Crystal & Symmetry & Case & Theory & Remark & Result \\
\hline
Y8PTe4Se3 & R-3m & neutral Y vacancy (next to 3 Se and 3 Te), 32-atom cell & optPBE-vdW & - & density of states within about 0.4 eV of the Fermi energy 0.422 states/eV per atom \\
Mg₃Y₃AgCuZn & P6̄, #174 & Ag(Y)[0], 27-atom cell & PBEsol & - & density of states within about 0.4 eV of the Fermi energy 0.782 states/eV per atom \\
CaIrAl₃Ga₃ & P4mm, #99 & - & HSE06 & - & density of states within about 0.4 eV of the Fermi energy 0.270 states/eV per atom \\
Hf₃Te₂ & I4/mmm, #139 & vanadium incorporated on the hafnium sublattice (10-fold site), 1 in 15 & BEEF-vdW & - & density of states within about 0.4 eV of the Fermi energy 0.614 states/eV per atom \\
HfNi₆Sb & P4/mmm, #123 & - & AM05 & - & density of states within about 0.4 eV of the Fermi energy 0.537 states/eV per atom \\
PtTe & R3̄m, #166 & S(Te), 1 in 14 & SG4 & - & density of states within about 0.4 eV of the Fermi energy 0.453 states/eV per atom \\
ScTiRh & P4/nmm, #129 & Fe(Rh), 1 in 8 & optB88-vdW & - & density of states within about 0.4 eV of the Fermi energy 1.042 states/eV per atom \\
Hf₂Ge & P6̄2m, #189 & - & r2SCAN & - & density of states within about 0.4 eV of the Fermi energy 0.459 states/eV per atom \\
Sn₆As₂PSe₆ & C2/m, #12 & - & LDA & - & density of states within about 0.4 eV of the Fermi energy 0.297 states/eV per atom \\
Sr₅Ge₂Si & I4/mcm, #140 & Pb(Si), 1 in 4 & r2SCAN & - & density of states within about 0.4 eV of the Fermi energy 0.420 states/eV per atom \\
TaSn2S4Se2 & P-3m1 & Al substituting for Sn, 1 in 8 & LDA & - & density of states within about 0.4 eV of the Fermi energy 0.346 states/eV per atom \\
Fe₄MnSi₇ & C2/m, #12 & far pair & rVV10 & - & density of states within about 0.4 eV of the Fermi energy 0.456 states/eV per atom; spin polarisation near the Fermi level 4.57 %; cell spin magnetic moment 7.238 Bohr magnetons; maximum atom-resolved spin moment 2.966 Bohr magnetons \\
Zr₂VMnGe₂ & P4̄m2, #115 & Cu(Mn), 1 in 4 & r2SCAN & doubtful & density of states within about 0.4 eV of the Fermi energy 0.530 states/eV per atom; spin polarisation near the Fermi level -9.86 %; cell spin magnetic moment 1.368 Bohr magnetons; maximum atom-resolved spin moment 3.331 Bohr magnetons \\
BaSrMgIn & F-43m & Zn substituting for Mg, 1 in 8 & HSE06 & - & density of states within about 0.4 eV of the Fermi energy 0.690 states/eV per atom \\
V₂Ru₃Fe₃ & R3m, #160 & - & OFR2 & - & density of states within about 0.4 eV of the Fermi energy 0.705 states/eV per atom; spin polarisation near the Fermi level -5.73 %; maximum atom-resolved spin moment 2.995 Bohr magnetons \\
SrTaIr₂Al & I4̄m2, #119 & Zn(Al), 1 in 5 & LDA & - & density of states within about 0.4 eV of the Fermi energy 0.702 states/eV per atom \\
PdTe₅ & P2/m, #10 & - & r2SCAN & - & density of states within about 0.4 eV of the Fermi energy 0.400 states/eV per atom \\
Fe₄Co₅Ni₇ & P2/m, #10 & - & PBEsol & - & density of states within about 0.4 eV of the Fermi energy 0.919 states/eV per atom; spin polarisation near the Fermi level -45.98 %; maximum atom-resolved spin moment 2.744 Bohr magnetons \\
TaNb₇N₅ & Amm2, #38 & Hᵢ[0], 26-atom cell & HSEsol & - & density of states within about 0.4 eV of the Fermi energy 0.435 states/eV per atom \\
A15 V₃Sn & - & - & OFR2 & - & density of states within about 0.4 eV of the Fermi energy 1.331 states/eV per atom \\
HfRuCoAl & F4̄3m, #216 & - & LDA & - & density of states within about 0.4 eV of the Fermi energy 0.268 states/eV per atom \\
Zr₃PdAu₂Zn₃ & P6̄2m, #189 & Hᵢ[0], 27-atom cell & PBEsol & - & density of states within about 0.4 eV of the Fermi energy 0.638 states/eV per atom \\
IrCoAl₂ & P4/mmm, #123 & - & r2SCAN & doubtful & density of states within about 0.4 eV of the Fermi energy 0.218 states/eV per atom; spin polarisation near the Fermi level 27.62 %; maximum atom-resolved spin moment 0.876 Bohr magnetons \\
SnGeSe4 & - & Sb substituting for Sn in a sheet, 25% Sb & WC & - & density of states within about 0.4 eV of the Fermi energy 0.232 states/eV per atom \\
CaAuIn & Pnma, #62 & Pb(In), 12.5% Pb & r2SCAN & - & density of states within about 0.4 eV of the Fermi energy 0.437 states/eV per atom \\
Ca₂Mg₅Y & I4/mmm, #139 & Hᵢ[0], 32-atom cell & HSE12s & - & density of states within about 0.4 eV of the Fermi energy 0.552 states/eV per atom \\
HfNiCuIn & P-3m1 & neutral Cu-on-Ni antisite, 32-atom cell & r2SCAN+rVV10 & - & density of states within about 0.4 eV of the Fermi energy 0.463 states/eV per atom \\
NbW₃S₃Se₅ & Pm, #6 & As(S) (site 2 of 3), 1 in 6 & LDA & - & density of states within about 0.4 eV of the Fermi energy 0.418 states/eV per atom \\
HfZrCS & P3̄m1, #164 & Cᵢ[0], 32-atom cell & r2SCAN-L & - & density of states within about 0.4 eV of the Fermi energy 0.254 states/eV per atom \\
In₃Se₄ & R3̄m, #166 & Ta(In) (6-fold site), 16.7% Ta & HSE06+D3(BJ) & - & density of states within about 0.4 eV of the Fermi energy 0.347 states/eV per atom \\
ScHf₂Zr₄Ti & P4/mmm, #123 & Ti(Sc)[0], 32-atom cell & HSE06 & - & density of states within about 0.4 eV of the Fermi energy 1.123 states/eV per atom \\
CaCu2As2 & Cmme & - & PBEsol & - & density of states within about 0.4 eV of the Fermi energy 0.278 states/eV per atom \\